bare tetragonal SrTiO3(001), TiO2-ended, ordered monolayer of the alcohol C4H10O (R-OH → RO* + H*, R = butyl, H* on a surface anion); optB88-vdW on rev-vdW-DF2 geometries (remark: not checked against measurements; a small difference, which magnifies errors; at one density or more, protons moved, so the layer isn't quite the equation's product); reaction energy per additional molecule as coverage goes from 3.30 to 4.95 nm⁻² (negative if favourable): -1.5 eV
Pt(111) (clean surface), ordered monolayer of the sulfonic acid C10H5F17O3S (R-SO3H → RSO3* + ½ H2, R = 1H,1H,2H,2H-perfluorodecyl); optB88-vdW on rev-vdW-DF2 geometries (remark: not checked against measurements; a small difference, which magnifies errors; at one density or more, includes a rearrangement of the surface); reaction energy per additional molecule as coverage goes from 3.00 to 3.75 nm⁻² (negative if favourable): -2.3 eV
clean RuAl(110) surface, ordered monolayer of the phosphonic acid C4H11O3P (R-PO(OH)2 → RPO3H* + ½ H2, R = butyl); optB88-vdW on rev-vdW-DF2 geometries (remark: not checked against measurements; r2SCAN+rVV10's magnetism here may be an artefact; a small difference, which magnifies errors); reaction energy per additional molecule as coverage goes from 3.19 to 3.99 nm⁻² (negative if favourable): -2.3 eV
bare β-Ga2O3(010), ordered monolayer of the phosphonic acid C18H39O3P (R-PO(OH)2 → RPO3H* + H*, R = octadecyl, H* on a surface anion); optB88-vdW on rev-vdW-DF2 geometries (remark: not checked against measurements; the uncoated surface has a lower, rebuilt form; a small difference, which magnifies errors; at one density or more, protons moved, so the layer isn't quite the equation's product; at one density or more, includes a rearrangement of the surface); reaction energy per additional molecule as coverage goes from 1.46 to 2.91 nm⁻² (negative if favourable): -5.5 eV; reaction energy per additional molecule as coverage goes from 2.91 to 4.37 nm⁻² (negative if favourable): -4.5 eV
Rh(111) (clean surface), ordered monolayer of the thiol C11H24S (R-SH → RS* + ½ H2, R = undecyl); rev-vdW-DF2 (remark: not checked against measurements; a small difference, which magnifies errors); reaction energy per additional molecule as coverage goes from 4.02 to 4.60 nm⁻² (negative if favourable): -2.4 eV; reaction energy per additional molecule as coverage goes from 4.60 to 5.36 nm⁻² (negative if favourable): -1.7 eV
bare Ni(111), ordered monolayer of the phosphonic acid C6H7O3P (R-PO(OH)2 → RPO3* + H2, R = phenyl); r2SCAN+rVV10 on rev-vdW-DF2 geometries (remark: not checked against measurements; a small difference, which magnifies errors); reaction energy per additional molecule as coverage goes from 3.21 to 3.85 nm⁻² (negative if favourable): -2.2 eV; reaction energy per additional molecule as coverage goes from 3.85 to 4.81 nm⁻² (negative if favourable): -1.6 eV
clean rutile TiO₂(110), ordered monolayer of the phosphonic acid C10H6F17O3P (R-PO(OH)2 → RPO3H* + H*, R = 1H,1H,2H,2H-perfluorodecyl, H* on a surface anion); r2SCAN+rVV10 on rev-vdW-DF2 geometries (remark: not checked against measurements; sensitive to the slab's thickness; a small difference, which magnifies errors); reaction energy per additional molecule as coverage goes from 2.09 to 2.61 nm⁻² (negative if favourable): -3.3 eV; reaction energy per additional molecule as coverage goes from 2.61 to 3.49 nm⁻² (negative if favourable): -1.5 eV
Ag(111) (clean surface), ordered monolayer of the carboxylic acid C12H24O3 (R-COOH → RCOO* + ½ H2, R = 11-hydroxyundecyl); r2SCAN+rVV10 on rev-vdW-DF2 geometries (remark: not checked against measurements; a small difference, which magnifies errors); reaction energy per additional molecule as coverage goes from 3.97 to 4.63 nm⁻² (negative if favourable): -1.2 eV; reaction energy per additional molecule as coverage goes from 4.63 to 5.56 nm⁻² (negative if favourable): -2.2 eV
adsorbate-free monoclinic HfO₂(001) surface, ordered monolayer of the alcohol C10H5F17O (R-OH → RO* + H*, R = 1H,1H,2H,2H-perfluorodecyl, H* on a surface anion); optB88-vdW on rev-vdW-DF2 geometries (remark: not checked against measurements; the surface may rebuild to a lower form; a small difference, which magnifies errors; at one density or more, the reference surface relaxed to a lower form); reaction energy per additional molecule as coverage goes from 1.90 to 2.53 nm⁻² (negative if favourable): -2.9 eV
adsorbate-free monoclinic WO₃(001) surface, ordered monolayer of the thiol C7H8S (R-SH → RS* + H*, R = benzyl, H* on a surface anion); BEEF-vdW on rev-vdW-DF2 geometries (remark: not checked against measurements; a small difference, which magnifies errors; at one density or more, protons moved, so the layer isn't quite the equation's product); reaction energy per additional molecule as coverage goes from 1.84 to 3.69 nm⁻² (negative if favourable): -1.1 eV
Ir(111) (clean surface), ordered monolayer of the thiol C7H8S (R-SH → RS* + ½ H2, R = benzyl); r2SCAN+rVV10 on rev-vdW-DF2 geometries (remark: not checked against measurements; a thicker slab probably binds a little more strongly; a small difference, which magnifies errors); reaction energy per additional molecule as coverage goes from 3.93 to 4.49 nm⁻² (negative if favourable): -1.2 eV; reaction energy per additional molecule as coverage goes from 4.49 to 5.24 nm⁻² (negative if favourable): -1.9 eV
ZrO₂(1̄11) (monoclinic), hydroxylated, 4.5 bridging OH·nm⁻², ordered monolayer of the silanetriol C18H40O3Si (O-H* + R-Si(OH)3 → O-Si(OH)2R* + H2O, R = octadecyl); rev-vdW-DF2 (remark: not checked against measurements; the silanes aren't cross-linked; a small difference, which magnifies errors; at one density or more, includes a rearrangement of the surface; at one density or more, protons moved, so the layer isn't quite the equation's product); reaction energy per additional molecule as coverage goes from 2.25 to 4.51 nm⁻² (negative if favourable): -2.0 eV